According to r2SCAN, BeCN2 (P4_2/mmc) has a magnetic moment of 0.00 μ_B/atom.
According to r2SCAN, tavorite-type LiAl(PO4)F has a magnetic moment of 0.00 μ_B/atom.
According to r2SCAN, Cs2Rb2Al3F13 (P4/mmm) has a magnetic moment of 0.00 μ_B/atom.
According to r2SCAN, Bi2OCl2F2 (C2/m) has a magnetic moment of 0.00 μ_B/atom.
According to r2SCAN+rVV10, IrOF4 (I4/m) has a magnetic moment of 0.00 μ_B/atom.
At the r2SCAN level, Mn2BiSb (P-6m2) shows a magnetic moment of 1.93 μ_B/atom.
According to HSEsol, chalcopyrite ZnGeP2 has a magnetic moment of 0.00 μ_B/atom.
At the rev-vdW-DF2 level, Ti2Cl (P-3m1) shows a magnetic moment of 0.00 μ_B/atom.